MnO(SO4) [C2/c]
functional: r2SCAN+U
absolute value of eQV_zz/h at the sulfur nucleus: 1.78 MHz
max. NQR freq. (S): 0.896 MHz

Cs2Eu(CO3)2 [R-3m]
functional: DFT-r2SCAN
magnetic moment per atom: 0.64 μ_B/atom

PdCu₄Au₅ [P4/mmm]
functional: DFT-r2SCAN
palladium 4d occupation number per atom: 9.5
occupied Pd 4d band center relative to the Fermi level: -2.15 eV
copper 3d occupation number per atom: 9.8
occupied Cu 3d band center relative to the Fermi level: -2.50 eV
gold 5d occupation number per atom: 9.8
occupied Au 5d band center relative to the Fermi level: -4.66 eV

Y2Rh2Si3 [Cmcm]
functional: DFT-r2SCAN
CIE 1976 lightness: 73
redness (a*): 4
CIE b*: 1
C*: 4